crystal & symmetry & functional & result \\
\hline
V4WMn5 & P4/mmm & r2SCAN meta-GGA & imaginary part of the interband dielectric function at 0.5 eV 65; imaginary part of the interband dielectric function at 0.75 eV 35; imaginary part of the interband dielectric function at 1 eV 30; imaginary part of the interband dielectric function at 1.25 eV 26; imaginary part of the interband dielectric function at 1.5 eV 21; imaginary part of the interband dielectric function at 2 eV 18 \\
ScZn2Ga3 & Cmmm & r2SCAN meta-GGA & imaginary part of the interband dielectric function at 3 eV 20; imaginary part of the interband dielectric function at 5 eV 6.5 \\
Pd2Pt3Al2 & C2/m & r2SCAN meta-GGA & imaginary part of the interband dielectric function at 3 eV 11; imaginary part of the interband dielectric function at 5 eV 5.8 \\
ordered YHf$_{0.5}$Zr$_{0.5}$P$_{2}$ & No. 10 & r2SCAN meta-GGA & imaginary part of the interband dielectric function at 3 eV 10; imaginary part of the interband dielectric function at 5 eV 10 \\
B2 PtSc & - & r2SCAN meta-GGA & imaginary part of the interband dielectric function at 3 eV 2.6; imaginary part of the interband dielectric function at 5 eV 21 \\
PtZn$_{2}$Al intermetallic & No. 59 & r2SCAN meta-GGA & imaginary part of the interband dielectric function at 3 eV 16; imaginary part of the interband dielectric function at 5 eV 7.1 \\
Rb4AgZn3F12 & Im-3m & r2SCAN meta-GGA & imaginary part of the interband dielectric function at 0.5 eV 0.00; imaginary part of the interband dielectric function at 0.75 eV 0.00; imaginary part of the interband dielectric function at 1 eV 0.00; imaginary part of the interband dielectric function at 1.25 eV 1.0; imaginary part of the interband dielectric function at 1.5 eV 1.1; imaginary part of the interband dielectric function at 2 eV 0.61 \\
yttrium nickel silicide YNiSi & No. 187 & r2SCAN meta-GGA & imaginary part of the interband dielectric function at 0.5 eV 22; imaginary part of the interband dielectric function at 0.75 eV 39; imaginary part of the interband dielectric function at 1 eV 31; imaginary part of the interband dielectric function at 1.25 eV 19; imaginary part of the interband dielectric function at 1.5 eV 17; imaginary part of the interband dielectric function at 2 eV 11 \\
SrIn$_{6}$Sn$_{5}$ intermetallic & No. 71 & r2SCAN meta-GGA & imaginary part of the interband dielectric function at 3 eV 9.4; imaginary part of the interband dielectric function at 5 eV 1.8 \\
La$_{2}$ScAu$_{4}$Al$_{3}$ intermetallic & No. 115 & r2SCAN meta-GGA & imaginary part of the interband dielectric function at 0.5 eV 77; imaginary part of the interband dielectric function at 0.75 eV 49; imaginary part of the interband dielectric function at 1 eV 25; imaginary part of the interband dielectric function at 1.25 eV 26; imaginary part of the interband dielectric function at 1.5 eV 23; imaginary part of the interband dielectric function at 2 eV 17 \\
Ca8Pt2Sn & C2/m & r2SCAN meta-GGA & imaginary part of the interband dielectric function at 3 eV 5.9; imaginary part of the interband dielectric function at 5 eV 4.7 \\
YNbNi intermetallic & No. 59 & r2SCAN meta-GGA & imaginary part of the interband dielectric function at 0.5 eV 70; imaginary part of the interband dielectric function at 0.75 eV 55; imaginary part of the interband dielectric function at 1 eV 60; imaginary part of the interband dielectric function at 1.25 eV 44; imaginary part of the interband dielectric function at 1.5 eV 33; imaginary part of the interband dielectric function at 2 eV 22 \\